compound	symmetry	system	theory	remark	result
ordered Ta$_{1.5}$Nb$_{0.5}$Re	No. 123	-	PBEsol	-	formation enthalpy -0.30 eV per atom
Ca3CoC4	C2/m	+1% biaxial strain in the (100) plane	PBEsol+DMFT	-	largest long-lived d-shell local moment in the paramagnetic state 0.432 Bohr magnetons; largest instantaneous d-shell magnetic moment 1.377 Bohr magnetons; quasiparticle mass enhancement 1.788
HfZrGe$_2$O$_8$	No. 8	pressure: 15 GPa	optB88-vdW	-	mean atomic volume 11.6 Å^3/atom
KRbTiF₄Cl₂	#8	-	mBEEF	doubtful	harmonic mean of the directional hole effective masses 6.053 m_0
Rb$_3$OI	No. 221	-	r2SCAN	-	lowest zone-center optical phonon frequency (negative if imaginary) 43.54 cm⁻¹
ordered WSe$_{1.5}$Te$_{0.5}$	No. 8	-	rVV10	doubtful: it relaxed to a cell whose proportions differ from the given one's by over 8%	computed electronic band gap 0.87 eV
CsCd4P2As	P4/mmm	-	PBEsol	without LO-TO splitting	highest optical phonon frequency at Γ 256 cm⁻¹
InAlSe2	Cc	-	mTASK	-	harmonic mean of the directional hole effective masses 0.566 m_0
SnPb$_3$O$_8$	No. 6	-	r2SCAN	-	highest zone-center phonon frequency of the computed cell 597.6 cm⁻¹; alloy formation enthalpy from the Pnma parent compounds PbO$_2$ and SnO$_2$ 10.92 meV/atom
TiNi	No. 62	-	SOGGA11	doubtful: it relaxed to a cell whose proportions differ from the given one's by over 8%	DOS within ~0.2 eV of E$_F$ 1.001 states/eV per atom
CsGaSbH	No. 156	-	r2SCAN	-	computed electronic band gap 0.95 eV
InSbSe$_3$	No. 36	-1.5% strain applied along the [100] axis	r2SCAN+D3(BJ)	-	strain energy 1.445 meV/atom; uniaxial stress (+ tensile, − compressive) -1.169 GPa
TiSnS3Se	C2/m	-	PET-OMAD-S (machine-learned potential)	-	mean atomic volume 21.6 Å^3/atom
Ba2PbV6O18	C222	-	MACE-MPA-0 (machine-learned potential)	doubtful: the cell and its end members may not have kept one structure	alloy formation enthalpy from the C222 parent compounds BaV$_2$O$_6$ and PbV$_2$O$_6$ 0.535 meV/atom
NiAuCu$_2$	No. 160	-	PBEsol	-	mean atomic volume 12.8 Å^3/atom
Ca$_4$Sn$_2$Te$_7$Se	No. 6	-	r2SCAN	doubtful	DOS within ~0.4 eV of E$_F$ 0.355 states/eV per atom
ordered WS$_{1.5}$Te$_{0.5}$	No. 6	-	optPBE-vdW	-	harmonic mean of the directional hole effective masses 0.974 m_0
BaPt$_2$As	No. 122	pressure: 0.5 GPa	HSE06	doubtful	DOS within ~0.2 eV of E$_F$ 0.207 states/eV per atom
LiFeBr$_4$	No. 82	-	PBEsol	-	K$_0$ 6 GPa
LaRuCuB$_2$	No. 119	-	HSE06	-	elastic stiffness c33 176.6 GPa; elastic stiffness c44 60.27 GPa; ν (Hill average) 0.252; polycrystalline longitudinal elastic wave velocity v$_l$ 5.648 km s⁻¹; aggregate shear-wave velocity V$_S$ 3.252 km s⁻¹; Debye characteristic temperature from elastic data 440.6 K
MgHgZnS$_3$	No. 8	-	r2SCAN+D3(BJ)	-	mean atomic volume 22.2 Å^3/atom
ordered Zr$_{0.25}$Ti$_{0.75}$S$_2$	No. 166	-	GFN1-xTB (tight binding)	without LO-TO splitting	highest optical phonon frequency at Γ 343 cm⁻¹
InGa$_5$As$_3$Sb$_3$	No. 156	biaxial ε$_∥$ = +1.6%, (0001) plane	PET-MAD-S 1.6 (machine-learned potential)	-	lowest zone-center optical phonon frequency (negative if imaginary) 31.94 cm⁻¹
B5NAs4	Imm2	-	PBEsol	-	mean atomic volume 11.9 Å^3/atom
Fr$_2$CuAgO$_4$	No. 38	+1% strain applied along the [100] axis	PBEsol	without LO-TO splitting	highest optical phonon frequency at Γ 616 cm⁻¹
HfTiSi	P-62m	-	PBEsol	-	K$_0$ 153 GPa
Zn$_5$S$_2$Se$_2$Te	No. 160	-	PET-OMat-S+D3(BJ) (machine-learned potential)	-	Hill-averaged shear modulus G$_H$ 27.38 GPa; Hill-averaged Young's modulus 71.63 GPa; elastic stiffness c11 100.7 GPa; elastic stiffness c12 46.62 GPa; elastic stiffness c13 36.48 GPa; elastic stiffness c33 119.7 GPa
Ca$_2$VO$_3$	No. 71	-	PBEsol	doubtful	harmonic mean of the directional hole effective masses 3.474 m_0
CdZn$_2$SSe$_2$	No. 8	+2% strain applied along the [100] axis	PBEsol	doubtful	direction-averaged optical dielectric constant 7.228; static refractive index n(0) averaged over directions 2.688
PtAu$_3$	No. 187	-	HSE06	-	computed electronic band gap 0.00 eV
BaAsF	No. 63	biaxial ε$_∥$ = -1%, (001) plane	r2SCAN	-	cell length a 4.467 angstrom; cell parameter along the b axis 14.60 angstrom; c-axis lattice parameter 4.348 angstrom; theoretical density 5.417 g/cm³; mean distance to the closest neighbouring atom 2.590 angstrom; minimum first-shell coordination distance d$_{min}$ of F 2.639 angstrom
VTiCN	I41md	-	SevenNet-l3i5 (machine-learned potential)	-	elastic stiffness c44 90.93 GPa; ν (Hill average) 0.295; polycrystalline longitudinal elastic wave velocity v$_l$ 8.780 km s⁻¹; aggregate shear-wave velocity V$_S$ 4.733 km s⁻¹; Debye characteristic temperature from elastic data 744.7 K